DFT results

| Compound | Symmetry | Case | expt. | Method | Remark | Result |
|---|---|---|---|---|---|---|
| Ga3AlSb4 | Pmm2 | - | - | DFT-LDA | - | computed smallest direct gap 0.223 eV |
| RhSn | P63/mmc | - | - | PET-OMat-S (machine-learned potential) | - | lowest optical phonon at the zone centre (negative if imaginary) 135.9 cm⁻¹ |
| GaB4P5 | Cm | - | - | GGA-PBEsol | - | lattice constant a 11.00 Å; lattice constant b 3.301 Å; lattice constant c 8.165 Å; density 3.428 g/cm³; mean distance to the nearest neighbour 1.997 Å; β of the conventional cell 118.9 ° |
| Sn2HfTiO6 | Amm2 | on the lattice of Pb2HfTiO6 | - | GGA-PBEsol | - | hole mass (harmonic mean over directions) 0.491 m_e |
| ordered BaS0.5Te0.5 | R-3m | +0.75% biaxial strain in the (0001) plane | - | GGA-PBEsol | - | computed band gap 1.46 eV |
| CoAuNi2Si4 | Pm | - | - | GFN1-xTB (tight binding) | doubtful: it relaxed to a cell whose proportions differ from the given one's by over 8% | bulk modulus 108 GPa |
| Cd6TeS3Se2 | Cm | +1% biaxial strain in the (001) plane | - | GGA-PBE | - | mean electron effective mass 0.08 electron masses |
| ordered In0.5Ga0.5P | P3m1 | +1.5% biaxial strain in the (0001) plane | - | GGA-PBE | - | volume 24.2 Å³ per atom |
| BaCaRu2O6 | I-42m | - | - | SCAN | - | net magnetic moment 0.00 μB per atom |
| SnSiC2 | Pmm2 | - | - | GGA-PBE | doubtful: it includes the strain energy of another functional's geometry | formation energy 0.77 eV per atom |
| Mg3Fe9O16 | C222 | - | - | PBE+U | - | formation energy -2.00 eV per atom |
| Zr3N | R-3c | -1.5% biaxial strain in the (0001) plane | - | GGA-PBEsol | - | volume 17.4 Å³ per atom |
| IrCo2Ni | P21/m | - | - | r²SCAN | - | net magnetic moment 1.24 μB per atom |
| PbSiGe2 | P-4m2 | on the lattice of SnSiGe2 | - | GGA-PBE | - | bulk modulus 63 GPa |
| cubic SZO | - | - | SrZrO3 (perovskite, Pnma): Young's modulus = 170 GPa | GGA-PBE | - | shear modulus (Hill average) 90.91 GPa; Young's modulus (Hill average) 227.8 GPa; elastic constant C11 313.2 GPa; elastic constant C12 73.53 GPa; elastic constant C44 75.47 GPa |
| Ta3TiC4 | Pmmm | +3% uniaxial strain along [010] | - | PW91 | - | computed band gap 0.00 eV |